With PBE+D3(BJ), we obtain for AlB5As6 (space group P-6m2, no. 187) a formation energy per atom of 0.65 eV per atom.

Calculations on ordered In0.5Al0.5P0.5As0.5 (space group Pm, no. 6) with DFT-PBEsol yield a formation energy per atom of -0.33 eV per atom.

With DFT-r2SCAN, we obtain for IrNi3Si4 (space group R3, no. 146) (remark: doubtful: it includes the strain energy of another functional's geometry) a formation energy per atom of -0.44 eV per atom.

With DFT-PBEsol, we obtain for La2FeAlO6 (space group Fm-3m, no. 225) a formation energy per atom of -2.93 eV per atom.

With DFT-PBEsol, we obtain for tetragonal BaTiO3 (space group P4mm, no. 99) a formation energy per atom of -3.22 eV per atom. Experiment gives it a formation enthalpy of -1641 kJ/mol (tetragonal).

With DFT-PBE, we obtain for W2Fe4ZnSn (space group R-3m, no. 166) (ferromagnetic order) a formation energy per atom of 0.14 eV per atom.

With PET-OMat-S (machine-learned potential), we obtain for Sr2GaVN4 (space group P4mm) a formation energy per atom of -0.78 eV per atom.

With DFT-PBE, we obtain for HgSO4 (space group Pmn21) a formation energy per atom of -0.99 eV per atom. Measurements on it find a formation enthalpy of -707.5 kJ/mol (298 K).

With DFT-r2SCAN, we obtain for CrB-type CuZr a formation energy per atom of -0.14 eV per atom.

Calculations on defect chalcopyrite CdGa2S4 (space group I-4, no. 82) with PET-OMAD-S (machine-learned potential) yield a formation energy per atom of -0.71 eV per atom.

With PBE+D3(BJ), we obtain for AgH4YO4 (space group P2/m, no. 10) a formation energy per atom of -1.49 eV per atom.

With DFT-PBEsol, we obtain for ErScC4 (space group Pmmm) a formation energy per atom of -0.05 eV per atom.

With rVV10, we obtain for ordered PbHf0.5Zr0.5O3 (space group P4/mmm, no. 123) (remark: doubtful: it includes the strain energy of another functional's geometry) a formation energy per atom of -2.72 eV per atom.

Calculations on Cd3Bi2S2Cl8 (space group C2/m, no. 12) with PBE+D3 (remark: doubtful: it includes the strain energy of another functional's geometry) yield a formation energy per atom of -0.99 eV per atom.

With DFT-r2SCAN, we obtain for Pb3SnTi2O9 (space group P4mm, no. 99) (remark: doubtful: it relaxed to a cell whose proportions differ from the given one's by over 8%) a formation energy per atom of -2.21 eV per atom.

Calculations on TiNb4Ru5 (space group P4/mmm, no. 123) with DFT (LDA) yield a formation energy per atom of -0.30 eV per atom.